According to r2SCAN+U, Li6FeBr8 (I4/mmm) has a nearest-neighbour Fe–Br distance of 2.65 Å and a nearest-neighbour Li–Br distance of 2.74 Å.

At the r²SCAN level, Zn2RhBa (Cmcm) shows a nearest-neighbour Rh–Zn distance of 2.55 Å and a nearest-neighbour Ba–Rh distance of 3.04 Å.

According to r2SCAN+rVV10, PuTlS2 (P63/mmc) has a nearest-neighbour Pu–S distance of 2.80 Å and a nearest-neighbour Tl–S distance of 3.24 Å.

According to r²SCAN, Ba3GeO5 (I4/mcm) has a nearest-neighbour Ge–O distance of 1.76 Å and a nearest-neighbour Ba–O distance of 2.64 Å.

According to r2SCAN+U, ScMnLiF6 (P-31c) has a nearest-neighbour Li–F distance of 2.02 Å, a nearest-neighbour Sc–F distance of 2.02 Å and a nearest-neighbour Mn–F distance of 2.14 Å.

According to r²SCAN, CoFe5 (P-1) has a nearest-neighbour Fe–Co distance of 2.45 Å and a smallest iron–iron separation d_min of 2.45 Å.

According to r²SCAN, Al3ZnPt4 (I4/mmm) has a nearest-neighbour Pt–Al distance of 2.64 Å and a nearest-neighbour Pt–Zn distance of 2.71 Å.

At the r2SCAN+U level, NiCdBaF6 (P-31c) shows a nearest-neighbour Ni–F distance of 2.02 Å, a nearest-neighbour Cd–F distance of 2.23 Å and a nearest-neighbour Ba–F distance of 2.61 Å.

According to r2SCAN+rVV10, CeCa2Tl3Se6 (C2/m) has a nearest-neighbour Ce–Se distance of 2.85 Å, a nearest-neighbour Ca–Se distance of 2.95 Å and a nearest-neighbour Tl–Se distance of 3.19 Å.

According to r²SCAN, NbTaZnO6 (P21212) has a nearest-neighbour Nb–O distance of 1.80 Å, a nearest-neighbour Ta–O distance of 1.82 Å and a nearest-neighbour Zn–O distance of 2.05 Å.

According to r²SCAN, AgCu2MgO10Se2 (P1) has a nearest-neighbour Se–O distance of 1.61 Å, a nearest-neighbour Cu–O distance of 1.79 Å, a nearest-neighbour Mg–O distance of 1.93 Å and a nearest-neighbour Ag–O distance of 2.24 Å.

According to r²SCAN, CaRhSb2 (P4/nmm) has a nearest-neighbour Rh–Sb distance of 2.62 Å, a smallest antimony–antimony separation d_min of 3.08 Å and a nearest-neighbour Ca–Sb distance of 3.28 Å.